When the reaction [CH2O3S]H* + RuO4 → [CH2O3S]ORuO2(OH)* at a full inhibitor layer of methanesulfonic acid (bound by MeSO3H + OH* → CH3SO3* + H2O; 3.4 per nm²), less one molecule per cell, on a-SiO2 slab with 4.1 surface OH per nm² (supercell area of 1.45 nm²) is calculated with r²SCAN+rVV10 (remark: an unconfirmed saddle; one patch of a glass that a learned potential made; the slab has a lower form), the length of the reacting H–O bond in the transition-state structure is 1.07 Å, the length of the reacting C–O bond in the transition-state structure is 2.14 Å and the length of the reacting C–H bond in the transition-state structure is 1.60 Å.